DFT results

Calculations on the gas-phase reaction Ru(C2H5)Cp(CO)2 + HOSiH2OSiH2OH → Ru(OSiH2OSiH2OH)Cp(CO)2 + C2H6 (second reactant: a molecular model of a pair of neighbouring silanols; surface modeled: silica) with ωB97X-D3(BJ) yield a ΔS_TS (298 K, 1 bar, singlet, step 2 of 2, vs. separated reactants) of -201.1 J/(mol K) and a ΔE_ZPE (separated reactants → transition state of singlet step 2 of 2) of 1.1 kJ mol⁻¹. With r2SCAN+rVV10, we obtain for an S atom (bonded to H and C) of gaseous ethanethiol (EtSH) (isolated-molecule calculation) a S-H bond distance of 1.34 angstrom and a S-C bond distance of 1.82 angstrom. Calculations on gaseous RuEt (name: ethylruthenium) with CCSD(T)//ωB97X-D3(BJ) (remark: not checked against measurements) yield a negative-ion vertical detachment energy of 0.81 eV. With r2SCAN+rVV10//rev-vdW-DF2, we obtain for the surface reaction SiI2OH_ads → SiI2_ads + OH_ads on Mo3Si(110), Si termination (remark: the same calculation in rev-vdW-DF2 missed its lab check) an activation barrier relative to the adsorbed reactant of 1.05 eV. With LDA, we obtain for wurtzite-structure AlN containing 8.33 at.% beryllium and 8.33 at.% silicon relative to total cations (zero pressure, one Al40Be4Si4N48 SQS) (remark: the same calculation in r2SCAN+rVV10 missed its lab check) a kt2 (electromechanical coupling) of 7.3 %. Calculations on the gas-phase reaction W(NtBu)2Br2 → W(NtBu)2Br + Br with r2SCAN-D4//PBE0-D3(BJ) yield a reaction enthalpy for bond cleavage at 298 K of 386.8 kJ mol⁻¹. With r²SCAN, we obtain for merenskyite (PdTe2) (remark: without dispersion, so weakly bound layers or chains may lie too far apart) an a of 4.069 angstrom and a c of 5.241 angstrom. In the lab, it shows a = 4.036, c = 5.128 Å (CdI2 type). With CCSD(T)//ωB97X-D3(BJ), we obtain for dissociative attachment (e + HCl → Cl + H⁻, gas phase) (remark: not checked against measurements) a reaction threshold energy from thermochemistry at 0 K of 3.64 eV. With r2SCAN+rVV10, we obtain for the etch step (*O)2SiF2 + CH3F(g) → (*O)SiF3 + *OCH3 (CH3F breaking the Si-O back bond; once the site has reacted with 1 HF) on hydroxylated α-cristobalite SiO2(101) (4.9 OH/nm², single silanols) (lateral cell size: 1.63 nm²) (remark: this method missed its lab check on barriers) an activation energy from the adsorbed state of 2.54 eV, a saddle-point energy relative to the separated-reactant asymptote of 2.07 eV and an E_a,rev of 2.41 eV. With ωB97X-D3(BJ), we obtain for the gas-phase silylation TS for WOCl4 + SiHCl3 → WO(SiCl3)Cl3 + HCl (reaction path with 2S+1 = 1) a r(H–Cl) for the bond being formed of 1.62 angstrom and a forming-bond H-Cl Mayer BO of 0.36. Calculations on S interstitial inside the layer of free-standing monolayer 2H-WS2 with rev-vdW-DF2 (remark: the same atoms are lower as another defect; not checked against measurements) yield a binding energy of the free neutral atom to the sheet (positive if bound) of -3.33 eV. Calculations on an O atom (bonded to 3 In and 1 Zn; 3.32 Å from the defect) at an O vacancy holding one H (charge +1; as H on metal; the missing O was bonded to 2 In and 1 Ga; nearest metals Ga at 2.0 Å, In at 2.4 Å, In at 2.7 Å, In at 3.1 Å and In at 3.3 Å) in a-InGaZnO (In:Ga:Zn = 10:1:1) with r²SCAN (remark: not checked against measurements; a learned potential made the glass; without the cell's charged background, about 0.2 eV higher per unit of positive charge; with the core hole its sign may differ) yield an initial-state oxygen 1s core-electron binding energy minus its mean value in the film without defects of 0.19 eV and an O 1s binding energy shift in the initial-state approximation, relative to the same atom without the defect of 0.16 eV. With PBEsol, we obtain for the Cu adatom on Al-terminated θ-CuAl2(211) (unreconstructed surface, lowest-energy termination) (remark: the same calculation in r2SCAN missed its lab check on pure metals' adatoms; a lower path may exist; this ideal face wouldn't be stable in equilibrium) an E_m∥, migration barrier in the [-111] direction of 0.99 eV and a diffusion barrier E_m perpendicular to [-111] of 1.28 eV. Calculations on an O atom (neighbours Zn at 1.93 Å (which has 4 O), Zn at 2.06 Å (4 O), Zn at 2.07 Å (4 O), In at 2.18 Å (5 O); 2.58 Å from the defect) at an O vacancy (charge +2; the missing O was bonded to 2 In and 2 Zn; nearest metals In at 2.2 Å, Zn at 2.3 Å, Zn at 2.4 Å, In at 2.5 Å and In at 3.4 Å) in a-InGaZnO (In:Ga:Zn = 4:2:3) with LAK ΔSCF on r2SCAN geometries (remark: not checked against measurements; a learned potential made the glass; without the cell's charged background, about 0.2 eV higher per unit of positive charge) yield a ΔE_B(O 1s) with respect to the pristine-film O average of 0.12 eV. With rev-vdW-DF2//r2SCAN+rVV10, we obtain for the reaction H(surface) + 1/2 Br2(g) → Br(surface) + 1/2 H2(g) on Si(100)(2×1)-H (one H atop each dimer atom) with 6.8 Br per nm² substituted for H (in-plane supercell area: 1.18 nm2) (remark: r2SCAN+rVV10 missed its lab check on metals) a mean reaction energy between zero coverage and this coverage of -1.29 eV. Calculations on interstitial S inside the layer in free-standing monolayer WSSe (Janus 2H) with r2SCAN+rVV10 (remark: the same atoms are lower as another defect; not checked against measurements) yield a binding energy of the free neutral atom to the sheet (positive if bound) of -2.30 eV. With binary-encounter-Bethe (BEB) theory on Hartree-Fock orbitals with an ωB97M-V threshold, we obtain for gaseous HfF3(NH3) (name: amminetrifluorohafnium) (remark: not checked against measurements; Hartree-Fock's electronic state may differ from DFT's) a total electron impact ionisation cross-section at 50 eV of 7.90 Å², a total electron impact ionisation cross-section at 70 eV of 9.00 Å², a total electron impact ionisation cross-section at 100 eV of 9.37 Å², a total electron impact ionisation cross-section at 200 eV of 8.26 Å², a total electron impact ionisation cross-section at 500 eV of 5.31 Å² and a total electron impact ionisation cross-section at 1000 eV of 3.34 Å². With r2SCAN+rVV10, we obtain for NH3/NiSi(010), clean surface, Pnma setting (b shortest) (not dissociated, surface concentration 0.89E14 cm-2) (remark: not checked against measurements; the thin slab distorts; the surface is metastable, as it has a lower form) an adsorption energy E_ads (negative = exothermic) of -1.31 eV. With rev-vdW-DF2, we obtain for the surface reaction OCHNCHC(O)O_ads → OCHNCHCO_ads + O_ads on single-crystal Cu(111) (remark: not checked against measurements) an energy of reaction with all species adsorbed separately of 0.71 eV. With transition-state theory on ωB97M-V//r2SCAN+rVV10, we obtain for the reaction O-H* + Hf(MeCp)2Me(OMe) → O-Hf(MeCp)2Me* + MeOH (Hf(MeCp)2Me(OMe) = methoxo(methyl)bis(methylcyclopentadienyl)hafnium) at a full inhibitor layer of aniline (bound by aniline + OH* → C6H6N* + H2O; 4.2 per nm²), less one molecule per cell, on amorphous HfO2 with 6.7 OH/nm² (1.19 nm² supercell, gas pressure 10 Pa) (remark: not checked against measurements; a surface atom is drawn up, over an unknown barrier; one patch of a glass that a learned potential made; with estimated vibrations) an Arrhenius activation energy for desorption of the gaseous product at 250 °C of 0.35 eV and a log10 of the desorption rate constant of the gaseous product in s⁻¹ at 250 °C of 12.4. With LAK on r2SCAN geometries, we obtain for an In atom (bonded to 4 O at 2.02 to 2.11 Å) in a-InZnO (In:Zn = 5:1) (quenched sample no. 1, free of defects) (remark: such values missed their lab check, which had only other elements; a learned potential made the glass; the sign means little, as η is near 1) a C_Q(¹¹⁵In) of -153 MHz. With r2SCAN+rVV10, we obtain for a polar Pca2_1 HfO2(111) slab between the W faces of two WN(0001) electrodes shorted together (single-domain film of 6 cation layers, sharp interfaces, WN (NiAs structure) strained to the film lattice, P relative to cubic fluorite) (remark: not checked against measurements) a minimum principal strain of the electrode matched to the film (tensile positive) of -5.0 % and a major principal strain imposed on the electrode to fit the film (positive in tension) of -2.5 %. With RPBE//rev-vdW-DF2, we obtain for the reaction Ir(MeCp)* + O* → Ir(cyclo[C(CH2)CHCHCHCH])* + OH* on Ir(111) (remark: this method puts whole depositions too far uphill) an energy of reaction with all species adsorbed separately of 0.69 eV. With transition-state theory on optB88-vdW//r2SCAN+rVV10, we obtain for the reaction Ru(tmm)(CO)3 → Ru(tmm)(CO)2* + CO (Ru(tmm)(CO)3 = tricarbonyl(trimethylenemethane)ruthenium) at a full inhibitor layer of acetylacetone (enol) (bound by Hacac + OH* → C5H7O2* + H2O; 3.1 per nm²) on amorphous Ta2O5 with 4.7 OH per nm² (1.27 nm² cell, gas at 10 Pa) (remark: not checked against measurements; an unconfirmed saddle; one patch of a glass that a learned potential made; the slab has a lower form; with estimated vibrations) a lg(r_net / s⁻¹) per site, competing pathways excluded, T = 150 °C of -13.8, a lg(r_net / s⁻¹) per site, competing pathways excluded, T = 250 °C of -11.3 and a lg(r_net / s⁻¹) per site, competing pathways excluded, T = 350 °C of -9.6.